Simulation summary

Formula	Symmetry	System	Method	Remark	Result
gas-phase reaction e + AlCl3(OH2) → AlCl2(OH2) + Cl⁺ + 2e	-	-	B2GP-PLYP-D3(BJ)//ωB97X-D3(BJ)	not checked against measurements	thermochemical threshold energy at 0 K 18.09 eV
cyclic CH2CH2CHCHCH adsorbed on the Ir(211) surface	-	-	rev-vdW-DF2	-	shortest bond from adsorbate C to surface Ir 2.12 Å; longest C-C bond length within the adsorbate 1.55 Å
gas-phase dissociation PMe2(NCO)⁺ → PMe(NCO)⁺ + CH3	-	-	ωB97M-V//ωB97X-D3(BJ)	not checked against measurements	dissociation energy at 0 K 2.58 eV
MoOI2 on the (111) surface of molybdenum	-	-	rev-vdW-DF2	a bond is so stretched that an adsorbate may be little more than its pieces	zero-point energy change on adsorption 0.02 eV; net Bader charge on the adsorbate -1.49 e; work function change on adsorption (one adsorbate per 1.2 nm²) -0.09 eV; highest harmonic wavenumber of the adsorbate 501 cm-1
tetragonal PbTiO3(001) thin film (space group P4mm) with platinum (001) top and bottom electrodes shorted together	-	13 cation planes thick, ending in TiO2, fcc Pt strained to fit the film, abrupt single-domain model	PBEsol with a finer k-mesh on r2SCAN+rVV10 geometries	the same calculation in HSE06 missed its lab check; a band edge is near the Fermi level in r2SCAN+rVV10, so carriers may spill into the film	electron barrier (interface that the polarization points away from) 0.64 eV; electron barrier (interface that the polarization points toward) 0.11 eV; hole barrier (interface that the polarization points away from) 1.03 eV; hole barrier (interface that the polarization points toward) 1.57 eV
amorphous InGaZnO4 (cooled at 270 K/ps)	-	O atom (neighbours Ga at 1.86 Å (which has 4 O), Zn at 1.95 Å (4 O), In at 2.09 Å (4 O)), defect-free, quenched sample 2, 1 eV broadening, energy scale calibrated to ZnO's measured peak	LAK with a full core hole on r2SCAN geometries	such values missed their lab check; a learned potential made the glass	onset of the O K-edge absorption (where the cross-section reaches 0.25 Mb) 532.24 eV; centroid of the O K-edge absorption (over 528 to 548 eV) 538.37 eV; peak energy of the O K-edge absorption (the only peak) 534.7 eV
interstitial H in amorphous In-Ga-Zn oxide (In:Ga:Zn = 4:2:3)	-	168-atom sample no. 1	HSE06 (relaxed in HSE06)	a learned potential made the glass; the activation energy is too high, to judge by measurements	long-range migration barrier from the deepest site (charge +1) 1.60 eV
the gas-phase dissociative ionization e⁻ + SiCl(NMe2) → Si(NMe2)⁺ + Cl + 2 e⁻	-	-	B2GP-PLYP-D3(BJ)//ωB97X-D3(BJ)	not checked against measurements	thermochemical threshold energy at 0 K 10.80 eV
the reaction Ta(CH3)3Cl* → Ta(CH3)3* + Cl* on N-terminated ε-TaN(10-11)	-	-	harmonic transition-state theory on optB88-vdW//rev-vdW-DF2	the same calculation in rev-vdW-DF2 missed its lab check on barriers	log10 of the forward rate constant in s⁻¹ (200 °C) 10.5; log10 of the forward rate constant in s⁻¹ (300 °C) 10.8; log10 of the forward rate constant in s⁻¹ (400 °C) 11.0; log10 of the backward rate constant in s⁻¹ (300 °C, per site at unit coverages) 5.5
C–H bond cleavage in adsorbed 1,3-cyclohexadiene to give cyclo[CH2CHCHCHCHCH]* and H* on Ni(111)	-	chd: 1,3-cyclohexadiene	RPBE//rev-vdW-DF2	not checked against measurements	reaction energy (each species adsorbed separately) -0.35 eV
polar Pca2₁ phase of ZrO2 with 6.25 cat.% Ce	-	(001) layer strained biaxially by +2%, random alloy modelled by a single Zr30Ce2O64 SQS, no domain walls, long axis as 1 and polarization direction as 3, fluorite taken as the nonpolar reference	GGA-PBEsol	not checked against measurements	elastic constant C44 75 GPa; elastic constant C55 61 GPa; elastic constant C66 91 GPa
(2×2)-O/Ru(0001) (0.25 ML, hcp hollow)	-	F atom (bonded to Ru of the surface; one of 2 alike) of reacted SF6 (split into F3S (with no bond to the surface) and 3 × F (on Ru)), adsorbed at a surface density of 0.99 × 10¹⁴ per cm²	r2SCAN on r2SCAN+rVV10 geometries	other products may be lower	Bader charge of F (ground state) -0.65 e; Bader charge of F (with the core hole, counting its charge) -0.03 e; adsorbate's gain of Bader electrons with the core hole (which overstates the charge transfer) 0.38; range of the initial-state F 1s shifts over the like atoms (highest less lowest) 0.22 eV
gaseous RuCl2(OH)⁻	-	quintet, anion of: dichloro(hydroxo)ruthenium	ωB97X-D3(BJ)	-	highest Hirshfeld spin population on one Cl atom 0.22; Hirshfeld spin population on the hydroxo ligand 0.26
gaseous GeMeBr3	-	name: tribromo(methyl)germane	CCSD(T)//ωB97X-D3(BJ)	not checked against measurements	vertical ionization energy 10.56 eV; adiabatic ionization energy 10.02 eV; vertical electron affinity 0.27 eV; adiabatic electron affinity 1.51 eV; anion vertical detachment energy 2.94 eV
InCu4Mg	F-43m	(110) single crystal, transport along [1-10], fully diffuse surface scattering (p = 0)	r2SCAN + a Boltzmann size-effect model	not checked against measurements; its bulk resistivity comes from a calculation that missed its lab check	square-wire resistivity at 295 K (5 nm wide) 22.8 μΩ cm; square-wire resistivity at 295 K (10 nm wide) 16.0 μΩ cm; square-wire resistivity at 295 K (20 nm wide) 12.5 μΩ cm
diamond cubic Si	-	arsenic interstitial, charge 0, spin 1/2, about Cs symmetry, nucleus: Si with 4 Si at 2.36 Å, 5.29 Å from the atom with the most spin, mean of 2 alike	DD-PBE0 on HSE06 geometries	the isotropic part lacks core polarization	isotropic ²⁹Si hyperfine coupling a -15.6 MHz; axial ²⁹Si hyperfine coupling b (A∥ = a + 2b) -0.94 MHz
single gas-phase pair of neutral O and Tl atoms	-	lowest electronic state found, unrestricted calculation	scalar-relativistic r2SCAN	-	expectation value of S² (0.2 Å apart) 0.76; expectation value of S² (0.25 Å apart) 0.76; expectation value of S² (0.3 Å apart) 0.75; expectation value of S² (0.35 Å apart) 0.75; expectation value of S² (0.4 Å apart) 0.75; expectation value of S² (0.45 Å apart) 0.76
TaCp(CO) adsorbed on Al-terminated Al3Ta(110)	-	-	optB88-vdW//rev-vdW-DF2	the same calculation in rev-vdW-DF2 missed its lab check	formation energy (against Ta(s), CH4(g), H2O(g) and H2(g)) 5.53 eV
vacancy-compensated Gd-doped Pca2₁ ZrO2, Gd on 6.25% of cation sites and vacancies on 1.56% of O sites	-	(001) layer under equibiaxial strain of +1%, one Zr30Gd2O63 special quasi-random cell, domain-wall-free polarization reversal through the tetragonal phase	DFT-LDA	not checked against measurements	switching barrier 26.8 meV per formula unit; energy of the reversed state relative to the start, with the dopants left in place 14.2 meV per formula unit; spontaneous polarization (half the charge switched along c) 47.8 μC/cm²
electron attachment to an isolated (CH2SiH3)2 molecule with dissociation into neutral SiH3CH2CH2 and the SiH3⁻ anion	-	parent molecule: 1,4-disilabutane	B2GP-PLYP-D3(BJ)//ωB97X-D3(BJ)	not checked against measurements	thermochemical threshold energy at 0 K 2.19 eV
P substituting for S in freestanding pentagonal-structured monolayer PdS2	-	-	r2SCAN+rVV10 + spin-orbit coupling	such values missed their lab check	transition level above valence band (+1/0) -0.21 eV; transition level below conduction band (+1/0) 1.62 eV; transition level relative to the vacuum level (+1/0) -5.95 eV; transition level above valence band (0/-1) 1.20 eV; transition level below conduction band (0/-1) 0.22 eV; transition level relative to the vacuum level (0/-1) -4.55 eV
reaction IrOCl2(g) + e⁻ → IrCl2⁺(g) + O⁻(g) + e⁻	-	-	ωB97M-V//ωB97X-D3(BJ)	not checked against measurements	thermochemical threshold energy at 0 K 12.60 eV
θ-Al2Cu	-	substitutional iridium on the copper site	RPBE	not checked against measurements	relaxation volume 3.4 Å³; slope of the formation energy with tensile biaxial strain in the (001) plane -25 meV/%; slope of the formation energy with tensile strain under uniaxial stress along [100] -8 meV/%
bixbyite In2O3	Ia-3	vanadium (V, which isn't a vacancy) on In's site, on the In site with 6 O neighbours at a mean 2.19 Å, net spin 0 μB at charge +2 and 1 μB at charge +1	r²SCAN	the host also self-traps holes; such barriers missed their lab check, and real ones can be far lower	classical capture barrier from the configuration-coordinate curves (hole capture at charge +1) 0.08 eV
amorphous mixed oxide of indium, gallium and zinc in the atomic proportions 1:3:2	-	O atom (bonded to 2 Ga and 1 Zn; 3.79 Å from the defect) at interstitial H (charge -1; as a hydroxyl; nearest metals Zn at 2.4 Å, Zn at 2.5 Å, Zn at 2.8 Å, In at 2.9 Å and Ga at 2.9 Å)	r²SCAN	not checked against measurements; a learned potential made the glass; metals trap two of the electrons, and in HSE06 such forms are almost never as stable as charge +1; without the cell's charged background, about 0.2 eV higher per unit of positive charge; with the core hole its sign may differ	initial-state O 1s binding-energy shift (relative to its element's mean in the defect-free film) -0.42 eV; initial-state O 1s binding-energy shift (relative to the same atom without the defect) 0.02 eV
amorphous mixed oxide of indium, gallium and zinc in the atomic proportions 2:1:3	-	O atom (bonded to 2 In and 1 Zn; to 2 In and 2 Zn without the defect; 3.88 Å from the defect) at interstitial H (charge -1; as a hydroxyl; nearest metals Ga at 2.4 Å, Zn at 2.5 Å, Zn at 2.5 Å, In at 2.5 Å and Zn at 2.6 Å)	r²SCAN	such values missed their lab check; a learned potential made the glass; it may ionize in a larger cell; metals trap two of the electrons, and in HSE06 such forms are almost never as stable as charge +1; includes a lasting rearrangement of the glass; the sign means little, as η is near 1	quadrupole coupling C_Q of ¹⁷O 3.29 MHz; field-gradient asymmetry η 1
GaN(0001) with 75% of the surface Ga atoms terminated by OH and 25% by H2O, after adsorption of 5.7 HCl/nm²	-	lateral cell area of 1.05 nm²	r2SCAN+rVV10	a rebuilt layer, which a real surface needn't reach; the polar slab has an unscreened field; the starting surface has a lower form	mean Bader charge before the modification (lifted surface O bonded to 1 H of the added atoms) -1.26 e; mean Bader charge after the modification (lifted surface O bonded to 1 H of the added atoms) -1.24 e
Pd substitutional at the S site of freestanding single-layer 2H-MoS2	-	-	r2SCAN+rVV10	not checked against measurements	formation energy when neutral (from fcc Pd and α-S) 2.84 eV
B4 ZnO	-	complex formed by a missing oxygen atom and a hydrogen interstitial, spin magnetic moments of 0 and 1 μB in charge states +3 and +2, respectively, metastable in charge state +2	HSE	one charge is never the lowest (negative U); the pair isn't bound at some charges; from an extrapolated curve; such barriers missed their lab check, and real ones can be far lower	classical capture barrier from the configuration-coordinate curves (electron capture at charge +3) 0.01 eV; Marcus capture barrier (electron capture at charge +3) 0.02 eV; Marcus capture barrier (hole capture at charge +2) 0.14 eV
SnAu2Sc2	P4/mbm	cell and coordinates from the r²SCAN meta-GGA	r2SCAN + spin-orbit coupling + Boltzmann transport with a constant mean free path	not checked against measurements	transverse orbital magnetoresistance Δρ/ρ (averaged over three axes, with field times mean free path at 100 T nm) 0.93 %; transverse orbital magnetoresistance Δρ/ρ (averaged over three axes, with field times mean free path at 1000 T nm) 42 %; longitudinal orbital magnetoresistance Δρ/ρ (averaged over three axes, with field times mean free path at 100 T nm) 0.44 %; longitudinal orbital magnetoresistance Δρ/ρ (averaged over three axes, with field times mean free path at 1000 T nm) 10 %
amorphous HfO2 with 6.7 OH per 100 Å² of surface	-	reaction O-H* + Hf(NEtMe)4 → O-Hf(NEtMe)3* + HNEtMe (Hf(NEtMe)4 = tetrakis(ethylmethylamido)hafnium) at a full inhibitor layer of bis(dimethylamino)dimethylsilane (bound by SiMe2(NMe2)2 + H* → SiC4H12N* + C2H7N; 1.7 per nm²), less one molecule per cell,, lateral cell area: 1.19 nm²	r2SCAN+rVV10	one patch of a glass that a learned potential made; other bonds change too	reacting H-N distance at the transition state 1.23 Å; reacting Hf-O distance at the transition state 2.25 Å; reacting O-H distance at the transition state 1.22 Å; reacting Hf-N distance at the transition state 2.17 Å
amorphous In-Ga-Zn oxide (In:Ga:Zn = 5:1:3)	-	O atom (bonded to 1 In and 3 Zn; 3.67 Å from the defect) at an O vacancy (charge +2; the missing O was bonded to 3 In; nearest metals In at 2.3 Å, In at 2.6 Å, In at 2.6 Å, Zn at 2.9 Å and In at 2.9 Å)	LAK on r2SCAN geometries	such values missed their lab check; a learned potential made the glass	quadrupole coupling C_Q of ¹⁷O 2.85 MHz